With r2SCAN meta-GGA, we obtain for InGa2Al5N8 (#25) an a of 2.946 angstrom, a unit-cell edge length b of 8.361 angstrom and a unit-cell edge length c of 5.924 angstrom. Calculations on Cd3Hg2Se5 (#8) with r2SCAN meta-GGA yield an a of 7.531 angstrom, a unit-cell edge length b of 21.76 angstrom and a unit-cell edge length c of 4.355 angstrom. Calculations on a mercury substitutional on indium (Hg_In) (site 3 of 4) in In4Ga3As7 (#8) (1 out of 12) with r2SCAN meta-GGA yield an a of 18.24 angstrom, a unit-cell edge length b of 4.165 angstrom, a unit-cell edge length c of 10.27 angstrom, an average distance from the dopant site to its 4 nearest neighbors of 2.620 angstrom and a relative change in mean atomic volume of -0.198 %. With r2SCAN meta-GGA, we obtain for Mo substituting for Ti in orthorhombic CaTiO3 (Pnma) (12.5% Mo) an a of 5.466 angstrom, a unit-cell edge length b of 7.647 angstrom, a unit-cell edge length c of 5.374 angstrom, an average distance from the dopant site to its 6 nearest neighbors of 1.987 angstrom and a relative change in mean atomic volume of 0.818 %. With DFT (PBEsol), we obtain for a gallium substitutional on nickel (Ga_Ni) (11-fold site) in Ni2Ge (#194) (1 out of 24) an a of 3.993 angstrom, a unit-cell edge length c of 5.041 angstrom, an average distance from the dopant site to its 11 nearest neighbors of 2.542 angstrom and a relative change in mean atomic volume of 1.613 %. Calculations on Zr8CN7 (P4/mmm) with r2SCAN meta-GGA yield an a of 4.601 angstrom and a unit-cell edge length c of 9.211 angstrom. Calculations on Cs4CaF5 (#87) with r2SCAN meta-GGA yield an a of 11.31 angstrom, a unit-cell edge length c of 4.504 angstrom, a density ρ of 3.845 g/cm^3, an average nearest-neighbor distance of 2.580 angstrom and a minimum interatomic distance of 2.252 angstrom. With r2SCAN meta-GGA, we obtain for an oxygen substitutional on carbon (O_C) in Hf3CSb (#63) (1 out of 6) an a of 3.527 angstrom, a unit-cell edge length b of 11.46 angstrom, a unit-cell edge length c of 8.846 angstrom, an average distance from the dopant site to its 6 nearest neighbors of 2.341 angstrom and a relative change in mean atomic volume of -0.529 %.